First-principles data

At the r²SCAN+U level, SrCr3Ti4O12 [Im-3, no. 204] shows a m_e* (DOS) of 1.1 m₀, a N_c at 300 K of 3e+19 cm⁻³, an energy separation to the next conduction band of the same spin of 0.06 eV, an effective hole mass of 6.3 m₀, a density of states effective mass of holes of 11 m₀ and an effective density of states for holes at T = 300 K of 9.4e+20 cm⁻³.
At the r²SCAN level, Li3Pd4Ge [I4/mmm, no. 139] shows a bare intraband plasma frequency ħω_p of 5.33 eV, a negative of the ratio of the real to the imaginary part of the permittivity at 633 nm of 0.41, a solar absorptance α_s (opaque) of 34 %, a luminous transmittance T_lum for a 10 nm thin film of 28 %, an energy width ΔE of the hyperbolic window of 0.00 eV and a mean interband ε″ (800–2500 nm) of 36.
At the r²SCAN level, ordered TiCoIrGa0.5Al0.5 [P-4m2, no. 115] shows a bulk modulus of 210 GPa.
According to r²SCAN, Zr2RhGa3 [Cm] has a lightness (L*) of 75, a colour parameter a* of 2, a CIELAB b* of 0.00 and a C* (CIELAB color) of 2.
At the r²SCAN level, RbMgHF2 [P4/mmm, no. 123] shows a volume per atom of 13.5 Å3/atom.
At the r²SCAN level, HfNiP [P63/mmc] shows a wavelength of the dip in reflectivity of 410 nm and a reflectance at the dip of 38 %.
At the HSE06 level, Pd3In2Sb2 [P21/c, no. 14] shows a theoretical band gap including spin-orbit coupling of 0.00 eV.
According to r²SCAN, Zn2GeAs3 [Cc, no. 9] has an occupation n_3d per Zn atom of 10, a centre of gravity of the occupied Zn 3d states with respect to the Fermi energy of -6.75 eV, an occupation n_4s per Ge atom of 1.3, a centre of gravity of the occupied Ge 4s states with respect to the Fermi energy of -9.17 eV, an occupation n_4p per Ge atom of 2.4 and an occupation n_4s per As atom of 1.7.
At the r²SCAN level, SrRu2GeP [I4mm, no. 107] shows an occupation n_3p per P atom of 3.5 and a centre of gravity of the occupied P 3p states with respect to the Fermi energy of -4.45 eV.
At the r²SCAN+rVV10 shifted to the HSE06 gap level, ordered Cs0.5K0.5BrF [I4mm, no. 107] shows a long-wavelength refractive index of 1.75, an optical dielectric constant of 3.05, a refractive index at 589 nm of 1.80, a birefringence Δn at long wavelengths of 0.543, a refractive-index anisotropy at 589 nm of 0.639 and a threshold energy for direct absorption of 1 per micrometer of 4.44 eV.
At the r²SCAN level, LiIn(CN2)2 [Pbcn, no. 60] shows a m*_h,a of 1.2 m₀, a hole eff. mass (c direction) of 1.7 m₀ and a hole effective mass along [010] of 1.9 m₀.
At the r²SCAN level, La2NiPdAs2 [P-6m2, no. 187] shows an Im ε_inter at ħω = 3 eV of 11 and an Im ε_inter at ħω = 5 eV of 8.8.
At the r²SCAN level, Ti5Ru4Rh [P4/mmm, no. 123] shows a (ρλ)_max (worst transport axis) of 24.6 ×10⁻¹⁶ Ω m².
According to r²SCAN, CuZnP [R3m] has a Pugh's ratio B/G of 3.12, a compressional wave velocity of 4.83 km/s, a transverse sound velocity of 2.29 km/s, an average sound velocity of 2.57 km/s, a Debye temperature θ_D of 304 K and a minimum lattice thermal conductivity of 0.82 W/(m·K).
According to r²SCAN, BaSr2Au8Sn3 [C2/m, no. 12] has an occupation n_5p per Ba atom of 6.0, a centre of gravity of the occupied Ba 5p states with respect to the Fermi energy of -13.77 eV, an occupation n_5d per Au atom of 9.7, a centre of gravity of the occupied Au 5d states with respect to the Fermi energy of -4.57 eV, an occupation n_5s per Sn atom of 1.7 and a centre of gravity of the occupied Sn 5s states with respect to the Fermi energy of -7.46 eV.
At the r²SCAN+rVV10 level, Cs2CePmSe4 [P2/m] shows a net moment μ_net not counting the promethium 4f electrons of 0.00 μB per formula unit.